Simulation summary

Q: What does PBEsol give for grain-boundary diffusion of Bi along the Σ11 (113)[11̄0] symmetric tilt boundary of fcc Rh (remark: the same calculation in r2SCAN missed its lab check)?
A: The excess energy of Bi on a substitutional site over the most favorable Bi configuration there is 0.00 eV and the excess energy of the Bi_Rh–V_Rh defect complex over the most favorable Bi state there is 0.68 eV.